DFT results

* SnGeN2 in Ima2, orthorhombic, substitutional In impurity at the Sn site (InSn), 1-in-8 replacement: MACE-MPA-0+D3(BJ) (machine-learned potential) substitutional energy 0.23 eV
* alpha-AuSe in C2/m, S substituting for Se (site 1 of 2), 1 in 12: MACE-MPA-0 (machine-learned potential) (remark: doubtful: it includes the strain energy of another functional's geometry) substitutional energy 0.05 eV